## In DB (neighbors: 2 P, 1 O) near the HfO₂/InP(001) interface (In-terminated InP), 0.9 Å into the InP from interface 2, the lower cation-terminated (001) face of InP against HfO2, total charge 0, reaction: In• + H2 → In-H + H
LC-ωPBE results
remark: one path at one site in one model; the dangling bond's spin starts on another atom; the released atom ends up bonded, not free; not checked against measurements
barrier for the forward reaction: 1.96 eV
E_TS − E_FS: 1.11 eV
reaction energy ΔE_r (E_FS − E_IS): 0.85 eV

## a regular O atom near the interface of amorphous HfO2 on amorphous InGaZn4O7, 4.0 Å into the amorphous InGaZn4O7 from interface 1, total charge +1, reaction: O-H → H on another O, sought towards the channel's middle
HISS results
remark: one path at one site in one model; may include a change elsewhere in the stack; not checked against measurements
barrier for the forward reaction: 0.99 eV
E_TS − E_FS: 1.30 eV
reaction energy ΔE_r (E_FS − E_IS): -0.30 eV

## Si dangling bond back-bonded to three Si atoms near the HfO₂/Si(001) interface, 0.7 Å into the Si from interface 2, the lower (001) face of Si against HfO2, total charge +1, reaction: Si-H + H in a bond of the channel → bare Si + H2
HISS results
remark: one path at one site in one model; the same calculation in HSE06 missed its lab check
barrier for the forward reaction: 1.05 eV
E_TS − E_FS: 0.48 eV
reaction energy ΔE_r (E_FS − E_IS): 0.57 eV

## a Ge dangling bond (backed by three Si) near the interface of SiO2 on relaxed Si0.75Ge0.25(001), 0.5 Å into the Si0.75Ge0.25 from interface 2, total charge +1, reaction: Ge-H + H in a bond of the channel → bare Ge + H2
HISS results
remark: one path at one site in one model; the reactants have a lower arrangement; the same calculation in HSE06 missed its lab check
barrier for the forward reaction: 1.03 eV
reaction energy ΔE_r (E_FS − E_IS): 0.19 eV

## a Si dangling bond (backed by two N and one O) near the interface of Si4O5N2 on Si(001), 1.9 Å into the amorphous Si4O5N2 from interface 1, total charge 0, reaction: Si• + H2O → Si-OH + H
HSE06 results
remark: one path at one site in one model; an end point may not be fully relaxed; more than one step, with one saddle converged; the path dips below its start; not checked against measurements
barrier for the forward reaction: 0.64 eV

## near-interface N dangling bond with two Si back bonds for Si₃N₄ on polar-oriented Al₀.₂₅Ga₀.₇₅N, 4.8 Å into the amorphous Si3N4 from interface 2, the N face, (000-1), of Al0.25Ga0.75N against Si3N4, total charge 0, reaction: N• + H2 → N-H + H
HISS results
remark: one path at one site in one model; not checked against measurements
barrier for the forward reaction: 0.17 eV
E_TS − E_FS: 0.62 eV
reaction energy ΔE_r (E_FS − E_IS): -0.45 eV

## normal Zn-O bond near the interface of a-HfO₂ on a-InGa₃Zn₂O₈, 0.3 Å into the amorphous HfO2 from interface 1, total charge 0, reaction: Zn-O + H2 → Zn-H + H-O
r2SCAN+rVV10 results
remark: one path at one site in one model; the bonds that change differ from those named; not checked against measurements
barrier for the forward reaction: 0.06 eV

## three-coordinated Si dangling-bond site (all three neighbours O) near the interface of SiO₂ on a Si(001) substrate, interface model 3, 3.6 Å into the amorphous SiO2 from interface 2, total charge 0, reaction: Si-H + HF → Si-F + H2
r2SCAN results
remark: one path at one site in one model; more than one step, with one saddle converged; not checked against measurements
barrier for the forward reaction: 1.62 eV
E_TS − E_FS: 2.57 eV

## an O vacancy near the interface of amorphous Al2O3 on bixbyite In2O3(001), 7.2 Å into the bixbyite In2O3 from interface 2, total charge +1, reaction: H in the O vacancy → the vacancy + H on a nearby anion
HISS results
remark: one path at one site in one model; may include a change elsewhere in the stack; not checked against measurements
barrier for the forward reaction: 1.77 eV
E_TS − E_FS: 0.70 eV
reaction energy ΔE_r (E_FS − E_IS): 1.06 eV

## normal Zn-O bond near the interface of a-Al₂O₃ on a-InGaZn₄O₇, 0.1 Å into the amorphous InGaZn4O7 from interface 2, total charge 0, reaction: Zn-O + H2O → Zn-OH + H-O
r2SCAN results
remark: one path at one site in one model; the bonds that change differ from those named; an end point may not be fully relaxed; more than one step, with one saddle converged; not checked against measurements
barrier for the forward reaction: 1.27 eV

## unsaturated Ge bond with Ge_2Si back-bonds near the SiO₂/Si₀.₂₅Ge₀.₇₅(001) interface, Si₀.₂₅Ge₀.₇₅ being strain-free, 0.5 Å into the Si0.25Ge0.75 from interface 2, total charge +1, reaction: Ge-H + H in a bond of the channel → bare Ge + H2
HSE06 results
remark: one path at one site in one model; the reactants have a lower arrangement; this method missed its lab check
barrier for the forward reaction: 0.96 eV
reaction energy ΔE_r (E_FS − E_IS): 0.18 eV

## unsaturated Si bond on an Si atom bonded to one Ge, one O and one Si near the interface of HfO₂/SiO₂ on Si₀.₅Ge₀.₅(001) with the in-plane lattice constant of Si, 0.7 Å into the Si0.5Ge0.5 from interface 1, the upper (001) face of Si0.5Ge0.5 against SiO2, total charge 0, reaction: Si• + H2 → Si-H + H
r2SCAN+rVV10 results
remark: one path at one site in one model; the released atom ends up bonded, not free; the same calculation in HSE06 missed its lab check
barrier for the forward reaction: 0.85 eV

## a regular Zn-O bond near the interface of amorphous Al2O3 on amorphous InGa3Zn2O8, 1.6 Å into the amorphous InGa3Zn2O8 from interface 1, total charge 0, reaction: Zn-O + H2O → Zn-OH + H-O
HISS results
remark: one path at one site in one model; the bonds that change differ from those named; not checked against measurements
barrier for the forward reaction: 0.96 eV
E_TS − E_FS: 0.58 eV
reaction energy ΔE_r (E_FS − E_IS): 0.38 eV

## a regular In-O bond near the interface of amorphous Al2O3 on amorphous InGaZnO4, 3.3 Å into the amorphous InGaZnO4 from interface 2, total charge 0, reaction: In-O + NH3 → In-NH2 + H-O
HSE06 results
remark: one path at one site in one model; not checked against measurements
barrier for the forward reaction: 0.97 eV
E_TS − E_FS: 0.51 eV
reaction energy ΔE_r (E_FS − E_IS): 0.45 eV

## near-interface N dangling bond with two Si back bonds for Si₃N₄ on polar-oriented GaN, 2.7 Å into the amorphous Si3N4 from interface 1, the Ga face, (0001), of GaN against Si3N4, total charge 0, reaction: N• + H2 → N-H + H
RPBE results
remark: one path at one site in one model; the released atom ends up bonded, not free; not checked against measurements
barrier for the forward reaction: 0.24 eV
E_TS − E_FS: 1.65 eV
reaction energy ΔE_r (E_FS − E_IS): -1.42 eV

## regular network O atom close to the interface of amorphous Al₂O₃ on amorphous In₃GaZn₂O₈, 0.4 Å into the amorphous Al2O3 from interface 2, total charge +1, reaction: O-H → H on another O, sought towards the channel's middle
HISS results
remark: one path at one site in one model; not checked against measurements
barrier for the forward reaction: 0.76 eV
E_TS − E_FS: 1.32 eV
reaction energy ΔE_r (E_FS − E_IS): -0.55 eV